formula	space group	method	result
C12H7Br3O	P-1	r2SCAN+rVV10	average net Bader charge per C atom 0.07 e; average net Bader charge per H atom 0.08 e; average net Bader charge per O atom -1.19 e; average net Bader charge per Br atom -0.05 e
Bi1 Li2 Te4 Y1	P2/m	r2SCAN+rVV10	average net Bader charge per Li atom 0.90 e; average net Bader charge per Y atom 1.87 e; average net Bader charge per Bi atom 0.89 e; average net Bader charge per Te atom -1.14 e
NaHg2	P6/mmm	r²SCAN	average net Bader charge per Na atom 0.81 e; average net Bader charge per Hg atom -0.41 e
Au2 Ba3 Zn2	Immm	r²SCAN	average net Bader charge per Ba atom 1.16 e; average net Bader charge per Au atom -1.40 e; average net Bader charge per Zn atom -0.34 e
tetragonal InTe	I4/mcm	r2SCAN+rVV10	average net Bader charge per In atom 0.67 e; average net Bader charge per Te atom -0.67 e
Al1 C1 Cr1 V1	R3m	r²SCAN	average net Bader charge per V atom 0.99 e; average net Bader charge per Cr atom 0.62 e; average net Bader charge per Al atom 0.04 e; average net Bader charge per C atom -1.66 e
CH2CoO3	R-3	r2SCAN+U+rVV10	average net Bader charge per Co atom 1.45 e; average net Bader charge per H atom 0.34 e; average net Bader charge per C atom 1.71 e; average net Bader charge per O atom -1.28 e
Ba2MgUO6	Fm-3m	r²SCAN	average net Bader charge per Ba atom 1.59 e; average net Bader charge per Mg atom 1.76 e; average net Bader charge per U atom 2.89 e; average net Bader charge per O atom -1.31 e
cobalt distannide (CoSn2)	I4/mcm	r²SCAN	average net Bader charge per Co atom -0.37 e; average net Bader charge per Sn atom 0.19 e
Cs2 Pb1 S2	P21/c	r2SCAN+rVV10	average net Bader charge per Cs atom 0.78 e; average net Bader charge per Pb atom 0.77 e; average net Bader charge per S atom -1.17 e
Ag1 Cu1 Ni2 Sc4	R-3m	r²SCAN	average net Bader charge per Sc atom 1.50 e; average net Bader charge per Ni atom -1.57 e; average net Bader charge per Cu atom -1.41 e; average net Bader charge per Ag atom -1.45 e
Ba1 Ga7	C2/m	r²SCAN	average net Bader charge per Ba atom 1.27 e; average net Bader charge per Ga atom -0.18 e
SrCaGa2Si2	P63/mmc	r²SCAN	average net Bader charge per Sr atom 1.33 e; average net Bader charge per Ca atom 1.38 e; average net Bader charge per Ga atom -0.46 e; average net Bader charge per Si atom -0.89 e
Fe1 In2 O6 Ti1	P1	r2SCAN+U	average net Bader charge per Fe atom 1.48 e; average net Bader charge per In atom 1.97 e; average net Bader charge per Ti atom 2.38 e; average net Bader charge per O atom -1.30 e
Cu1 Rh1 Zr2	Amm2	r²SCAN	average net Bader charge per Zr atom 1.52 e; average net Bader charge per Rh atom -1.79 e; average net Bader charge per Cu atom -1.25 e
VCrB4	Immm	r²SCAN	average net Bader charge per V atom 1.33 e; average net Bader charge per Cr atom 1.12 e; average net Bader charge per B atom -0.61 e